When an O atom (neighbours Ga at 1.90 Å (which has 3 O), In at 2.10 Å (6 O), In at 2.17 Å (6 O); 2.13 Å from the defect) at an O vacancy (charge 0; the missing O was bonded to 1 In and 2 Ga; nearest metals Ga at 1.5 Å, Ga at 1.7 Å, In at 2.3 Å, In at 3.5 Å and In at 3.6 Å) in amorphous indium gallium oxide with an atomic In:Ga ratio of 1:1 is calculated with DFT (r2SCAN) (remark: such values missed their lab check; a learned potential made the glass), the C_Q(¹⁷O) is 4.51 MHz and the asymmetry parameter of the nuclear quadrupole interaction is 0.66.
We ran HSE06 (partly with r²SCAN force constants) + T-matrix and Boltzmann transport on cobalt in an interstitial position in 4H-silicon carbide (4H polytype, charge state +1, spin S = 2/2, scattering by free carriers excluded, 1·10²⁰ defects per cm³, orientationally averaged) (remark: the same calculation in r2SCAN missed its lab check on dopants that give free carriers; the defect's scattering is probably a little low; leaves out scattering by the defect's spin or reorientation) and found that its κ_lat at 300 K with boundary scattering (L = 20 nm) is 25.2 W m-1 K-1, its κ_lat at 300 K with boundary scattering (L = 100 nm) is 53.8 W m-1 K-1 and its κ_lat at 300 K with boundary scattering (L = 1000 nm) is 97.7 W m-1 K-1.
We ran PBE0-D3(BJ)//ωB97X-D3(BJ) on gaseous MoCl2(NCMe)2 (name: bis(acetonitrile)dichloromolybdenum) (remark: not checked against measurements; the ion may have a lower form) and found that its AEA with rearrangement upon electron attachment is 1.89 eV.
When a Si atom (in F2Si; bonded to 2 F, and to O and Si of the surface) of reacted SiF2 (turned into F2HOSi (with OH from the slab, on Si)) on Si(100)-(2×1) slab with one OH at the same end of every dimer in a row and one H at the opposite end (coverage = 0.85/nm2) is calculated with r²SCAN ΔSCF on r²SCAN+rVV10 geometries (remark: its lab check passed, but had no case like this; the surface is metastable, as it has a lower form; other products may be lower), the Si 2p3/2 binding energy (referenced to the vacuum level of the adsorbate-free surface, calibrated to one measured line) is 106.76 eV, the ΔBE(Si 2p3/2) vs. the substrate peak is 3.19 eV, the initial-state contribution to the substrate-referenced silicon 2p3/2 binding-energy shift is 1.45 eV and the Si 2p3/2 final-state shift vs. the substrate line is 1.74 eV.
When Mo on Sn's site in rutile SnO2 (space group P42/mnm) (charge 0, spin 1, about C2h symmetry, nucleus: Sn with 6 O at 2.05 to 2.07 Å, 3.72 Å from the atom with the most spin, mean of 2 alike) is calculated with hybrid DFT (HSE06), the integrated spin magnetization in the atom's Voronoi volume is 0.003 electrons, the l = 0 projected spin population in the atom's PAW sphere is 0.003 electrons, the p-projected spin magnetization within the atom's PAW sphere is 0.001 electrons and the d-projected spin magnetization within the atom's PAW sphere is 0.001 electrons.
When a Si atom (bonded to 2 N and 2 C) of intact adsorbed SiMe2(NMe2)2 on clean Si0.5Ge0.5(100)-p(2×2) with buckled dimers (coverage = 0.82/nm2) is calculated with r²SCAN ΔSCF on r²SCAN+rVV10 geometries (remark: its lab check passed, but had no case like this; one random arrangement of the alloy; at best metastable, as a reacted form is lower), the Si 2p3/2 binding energy (referenced to the vacuum level of the adsorbate-free surface, calibrated to one measured line) is 106.79 eV, the ΔBE(Si 2p3/2) vs. the substrate peak is 2.58 eV, the initial-state contribution to the substrate-referenced silicon 2p3/2 binding-energy shift is 0.92 eV and the Si 2p3/2 final-state shift vs. the substrate line is 1.66 eV.
When an O atom (bonded to 3 Zn at 1.97 to 2.08 Å and 1 Hf at 2.12 Å; 2.9 Å from the defect's centre; 0.7 Å into the amorphous InGaZn4O7 from the interface) at an O vacancy (charge +2; 2.7 Å into the amorphous InGaZn4O7 from the interface) in a stack of amorphous HfO2 on amorphous InGaZn4O7 is calculated with r²SCAN ΔSCF on HSE06 geometries (remark: atoms' shifts narrowly missed their lab check; one small model of the interface; includes a wider rearrangement of the stack), the O 1s core-level shift relative to the same atom in the defect-free structure is 0.58 eV.
When the recoil ejection of O from the surface of unterminated rutile TiO2(110) (PKA: outermost O, 2 O-Ti bonds to the surface, recoil energy 11.1 eV at polar angle 50° from the outward normal, random unblocked azimuth, 1.15 nm² cell, 0 K, single MD trajectory) is calculated with r²SCAN molecular dynamics, the normal translational energy En of O at time 7.31 fs is 3.43 eV, the normal translational energy En of O at time 17.29 fs is 1.33 eV, the normal translational energy En of O at time 34.46 fs is 0.38 eV, the normal translational energy En of O at time 59.36 fs is 0.35 eV and the normal translational energy En of O at time 83.94 fs is 0.28 eV.
We ran DFT (r2SCAN) on a near-interface N vacancy with incorporated Cl in the Si2N2O/Si(001) stack (0.2 Å from interface 1 on the Si side) (remark: one site in one model; the defect moves or rebonds away from this site; not checked against measurements) and found that its binding energy of Cl relative to a free Cl atom (positive if bound), charge state +1 before and after binding is 2.12 eV and its energy required to remove Cl as a free atom with EF at the top of the Si valence band is 2.12 eV.
We ran r²SCAN on HSE06 geometries on La on Hf's site next to Nb on Hf's site in monoclinic HfO2 (space group P21/c) (charge +1, spin 1/2, about C1 symmetry) and found that its N↑ − N↓ summed over all Hf atoms is -0.03 electrons, its N↑ − N↓ summed over all La atoms is 0.02 electrons, its N↑ − N↓ summed over all Nb atoms is 0.00 electrons and its N↑ − N↓ summed over all O atoms is 1.00 electrons.
We ran DFT-PBEsol on Mo36Si54O10 in the amorphous state (liquid-quenched) (remark: its elements have begun to separate, so it may depend on the cell's size; a learned potential made the glass) and found that its typical distance from each O atom to its closest O neighbor is 2.49 Å, its typical O–Mo distance (closest Mo to each O) is 2.94 Å, its typical O–Si distance (closest Si to each O) is 1.66 Å, its typical distance from each Mo atom to its closest Mo neighbor is 2.82 Å, its typical Mo–Si distance (closest Si to each Mo) is 2.45 Å and its typical distance from each Si atom to its closest Si neighbor is 2.48 Å.
When gallium antimonide (space group F-43m) (shear plane (111), shear direction [11-2], remaining stresses zero) is calculated with DFT-PBEsol, the true shear stress τ at γ = 1.4% is 0.36 GPa, the true shear stress τ at γ = 3.5% is 0.85 GPa, the true shear stress τ at γ = 7% is 1.60 GPa, the true shear stress τ at γ = 10.5% is 2.21 GPa, the true shear stress τ at γ = 14% is 2.69 GPa and the true shear stress τ at γ = 17.5% is 3.01 GPa.
We ran rev-vdW-DF2 on an ordered monolayer of the phosphonic acid C4H11O3P (R-PO(OH)2 → RPO3H* + ½ H2, R = butyl) on pristine Cu(110) (packing density 3.19 molecules/nm², 2 per supercell) (remark: this kind of calculation missed its lab check; such tilts were far too large) and found that its average tail tilt angle from the surface normal is 65.5 deg.
When an O atom (bonded to 1 Ti at 1.74 Å, 1 Al at 1.97 Å and 1 In at 2.44 Å; bonded to the added Ti; 0.7 Å into the amorphous In3GaZn2O8 from the interface) at Ti on In's site with added H (charge +2; 1.9 Å into the amorphous In3GaZn2O8 from the interface) in a stack of amorphous Al2O3 on amorphous In3GaZn2O8 is calculated with hybrid DFT (HSE06) (remark: one small model of the interface), the ground-state intrinsic atomic orbital (IAO) charge on the oxygen atom is -0.70 e.
When the AlH2(CH3)* fragmentation step giving AlH2* + CH3* on a RuAl(110) slab with an Al/Ru mixed termination is calculated with RPBE//rev-vdW-DF2 (remark: this method puts whole depositions too far uphill; a bond is so stretched that an adsorbate may be little more than its pieces), the reaction energy relative to isolated adsorbed species, without coadsorbate interactions is 1.12 eV.
When F-doped amorphous In-Ga-O (one F_O, In:Ga = 1:5) (averaged over sites) is calculated with HSE06 + transition-state theory with r²SCAN prefactors (remark: a learned potential made the glass; not checked against measurements; a lower hop is often missed; one hop doesn't show how mobile it is), the decimal logarithm of the per-second rate for F hopping to another site over the lowest barrier, charge +1, at 100 °C is -5.8, the decimal logarithm of the per-second rate for F hopping to another site over the lowest barrier, charge +1, at 250 °C is -0.4 and the decimal logarithm of the per-second rate for F hopping to another site over the lowest barrier, charge +1, at 400 °C is 2.6.
We ran r²SCAN-D4/SMD//B3LYP-D4 with no outer waters on the aqueous conversion of [Y(C2HO4)(H2O)6]²⁺ (square antiprismatic, singlet, ligand bound by 2 carboxyl O, protonated at carboxyl O) to [Y(C2HO4)(H2O)8]²⁺ (capped square antiprismatic, singlet, ligand bound by 1 carboxyl O, protonated at carboxyl O) (balanced by liquid water; ligand, in any protonation state: oxalate) (remark: not checked against measurements) and found that its standard Gibbs free energy change at 25 °C is 20.7 kJ mol⁻¹.
We ran r²SCAN+rVV10//rev-vdW-DF2 on the dissociation of Ti(cyclo[CCHCHCHCH])Cl3* into TiCl3* and cyclo[CCHCHCHCH]* on Si/Ti-terminated Ti5Si3(0001) (remark: the same calculation in rev-vdW-DF2 missed its lab check; a bond is so stretched that an adsorbate may be little more than its pieces; run without spin, with rev-vdW-DF2's change with spin added; the program warned about an electronic state) and found that its activation barrier relative to the adsorbed reactant is 0.39 eV.
When the aqueous-phase water attack that cleaves the Si-C bond of a low-k carbon-doped oxide model (the Si(OH)3-CH3 cluster) (microsolvated with 1 extra H2O, in neat H2O, adduct-free direct route) is calculated with PBE0-D3(BJ)/SMD//B3LYP-D4 (remark: this method missed its lab check; the change with temperature is unreliable), the log10 k (Eyring, per bond, k in s⁻¹, 80 °C, pure water) is -17.8 and the log10 k (Eyring, per bond, k in s⁻¹, 160 °C, pure water) is -13.4.
When aqueous In-N scission with HCl as the etching species (InF2(H2O)-NHIn(OH)2(H2O) cluster for InN) (microsolvated by 3 additional H2O, c(preassociated etchant) = 1 mol/L, entering ligand first adds to the metal center) is calculated with LC-ωPBE-D3(BJ)/SMD//B3LYP-D4 (remark: this method missed its lab check; the change with temperature is unreliable; the metal has fewer neighbors than in many solids, so may react far more easily than its film; the metal may hold too few waters; ωB97M-V's barriers on metals are below measured ones; forms with a further bridge, which can be much lower, were left out), the base-10 logarithm of the per-bond Eyring rate in s⁻¹ at 80 °C and a pre-associated etchant concentration of 1 mol L⁻¹ is 1.3.
We ran r²SCAN+rVV10 on a bilayer of HfSSe (S-Hf-Se from the bottom) on HfSe2 in AbC BcA stacking (sites lettered from the bottom, anions in capitals, strained to a common lattice) (remark: not checked against measurements) and found that its total energy relative to the AbC AbC-stacked bilayer is 21.36 meV per unit cell, its interlayer spacing d (between the facing atomic planes) is 3.208 Å, its electrostatic potential difference (vacuum above minus vacuum below) is -90.1 mV, its rigid-layer shear mode frequency is 9.5 1/cm, its rigid-layer LBM frequency is 26.6 1/cm and its transferred electron density Δn (bottom layer → top layer) is 0.74 ×10¹² cm⁻².
We ran r²SCAN+rVV10 on rev-vdW-DF2 geometries on an ordered monolayer of the sulfonic acid C8H18O3S (R-SO3H → RSO3* + ½ H2, R = octyl) on pristine Pt(111) (packing density 4.28 molecules/nm², 2 per supercell) (remark: this kind of calculation missed its lab check; such changes were mostly too negative; includes a rearrangement of the surface) and found that its work function shift ΔΦ on coating is -1.46 eV.
When RuF5* → RuF4* + F* on Ru(0001) precovered with 4.9 C2H5/nm² (in-plane cell area 1.02 nm²) is calculated with rev-vdW-DF2 (remark: this method missed its lab check on clean surfaces' barriers; the layer has a lower arrangement that the search missed; the search may have missed a lower arrangement of the layer; any barrier to entering the layer is left out; further bonds break past the saddle), the apparent activation energy relative to the gas-phase reactant is -4.15 eV.
When the gas-phase product complex Ta(N(CH3)2)4(NH2NH)·HN(CH3)2 from the protonolysis Ta(N(CH3)2)5 + N2H4 (singlet state) is calculated with ωB97M-V//ωB97X-D3(BJ) (remark: not checked against measurements), the relative enthalpy at 298 K (vs. separated reactants) is -61.7 kJ mol⁻¹.
When a shorted ZrO2-based FeCAP (Pca21 phase, (111) orientation) with Cr(111) electrodes (6-cation-plane film, bcc Cr lattice-matched to the film, atomically abrupt single-domain model, cubic fluorite (Fm-3m) reference for P, planes indexed from the interface P is directed away from) is calculated with r²SCAN+rVV10 (remark: not checked against measurements; the electrode is strained by up to 6.5%; an electrode reconstructed), the avg. cation Bader charge, cation plane no. 1 is 2.53 e, the avg. cation Bader charge, cation plane no. 2 is 2.68 e, the avg. cation Bader charge, cation plane no. 3 is 2.68 e, the avg. cation Bader charge, cation plane no. 4 is 2.68 e, the avg. cation Bader charge, cation plane no. 5 is 2.68 e and the avg. cation Bader charge, cation plane no. 6 is 2.43 e.
When an ordered monolayer of the carboxylic acid C11H5F17O2 (R-COOH → RCOO* + ½ H2, R = 1H,1H,2H,2H-perfluorodecyl) on clean θ-TaN(0001) slab terminated in Ta (packing density 2.69 molecules/nm², 1 per supercell) is calculated with optB88-vdW on rev-vdW-DF2 geometries (remark: not checked against measurements; noisy by about 0.05 eV), the bare-surface work function Φ0 is 5.27 eV.
When an O atom (bonded to 2 In and 1 Ga; 3.64 Å from the defect) at an O vacancy (charge +2; the missing O was bonded to 2 In and 1 Ga; nearest metals Ga at 2.1 Å, In at 2.5 Å, In at 2.7 Å, In at 3.1 Å and In at 3.2 Å) in amorphous indium gallium oxide with an atomic In:Ga ratio of 3:1 is calculated with DFT (r2SCAN) (remark: not checked against measurements; a learned potential made the glass; without the cell's charged background, about 0.2 eV higher per unit of positive charge; with the core hole its sign may differ), the initial-state O 1s core-level binding energy shift relative to the O average in the defect-free film is 0.21 eV and the initial-state O 1s core-level shift (CLS) from the same atom's binding energy in the pristine structure is 0.28 eV.
We ran DFT-PBEsol on P on the Mo site at the tetragonal MoSi2(110)/Ti(0001) coincidence interface (interfacial solute density of one atom per 0.71 nm², 4:9 surface cells in coincidence at 0.1°, titanium layer strained by 2.8% and 2.5%) (remark: the same calculation in r2SCAN missed its lab check; an idealized interface, with no sites tried inside the Ti; the conductor would break within itself first) and found that its Rice-Wang change in cleavage work per impurity atom (negative when embrittling), impurity left on the MoSi2 side of the cleaved interface is 0.57 eV.
We ran ωB97X-D3(BJ) on the transition state of the gas-phase oxidative addition Rh(hfac)(CO) + H2O → RhH(hfac)(OH)(CO) (singlet path; hfac: hexafluoroacetylacetonate) and found that its interatomic distance R(O-H) of the cleaving bond is 1.56 Å, its bond order (Mayer) of the O–H bond undergoing cleavage is 0.27, its forming Rh–O bond length is 1.99 Å, its MBO of the forming Rh–O bond is 0.76, its forming Rh–H bond length is 1.53 Å and its MBO of the forming Rh–H bond is 0.75.
We ran r²SCAN+rVV10 on the reaction In(CH3)3(g) → In(CH3)2* + CH3* (dissociative adsorption; In(CH3)2 goes to the P atom and CH3 to the In atom) at two top atoms that face each other across a trough (bare In and bare P) on pristine InP(110) (in-plane supercell area of 1.47 nm²) (remark: charges from the smooth valence density) and found that its total atomic charge from Bader analysis of the atoms that came from the gas, products adsorbed is 0.09 e.
We ran DFT (r2SCAN) on Ga on Ge's site next to P on Ge's site in diamond-cubic Ge (space group Fd-3m) (at the measured lattice, charge 0, atom: Ge with 1 P at 2.40 Å and 3 Ge at 2.46 to 2.47 Å, 2.4 Å from the defect) and found that its ground-state Bader charge of Ge is 0.16 e and its shift in the QTAIM atomic charge of Ge from its value in the defect-free crystal is 0.16 e.
We ran ωB97X-V on the transition state of the gas-phase ligand exchange Ru(acac)2(CO)2 + Al(CH3)3 → Ru(acac)(CH3)(CO)2 + Al(acac)(CH3)2 (singlet path; acac: acetylacetonate) and found that its magnitude of the imaginary vibrational frequency is 127 1/cm and its net Hirshfeld charge on the first reactant moiety is 0.29 e.